Simulation summary

gas-phase dissociation ZrMeF3 → ZrF3 + CH3 / ωB97M-V//ωB97X-D3(BJ) (remark: not checked against measurements) / energy required to break the bond at T = 0 K: 3.17 eV
Ru(0001) (clean surface), reaction RuCpEt(CO)2 → C9H9O2Ru* + H* (by C-H scission; RuCpEt(CO)2 = dicarbonyl(cyclopentadienyl)(ethyl)ruthenium) at a full inhibitor layer of acetylacetone (enol) (bound by Hacac → C5H7O2* + ½ H2; 2.5 per nm²), less one molecule per cell,, 1.57 nm² cell / r2SCAN+rVV10 (remark: not checked against measurements) / ΔE‡ relative to the separated reactants: -0.84 eV / surface reaction barrier starting from the adsorbed state: 0.08 eV / change in transition-state energy due to the inhibitor (inhibited − uninhibited, most favorable site on each): 2.20 eV / energy of the adsorbed products relative to the separated reactants: -1.34 eV
extra Zn atom in densified amorphous SiO2, Fermi level at mid-gap / r2SCAN+rVV10 on r2SCAN geometries (remark: not checked against measurements; the glass is a bond-switching model; no lower charge was tried) / preferred charge state: 0.00 e
2H-tungsten diselenide, substitutional As on the W site (As_W) / r2SCAN+rVV10 with HSE06 band edges (remark: a further charge may be stable; this method missed its lab check) / most positive stable charge: 0.00 e / lowest stable net charge: -1 e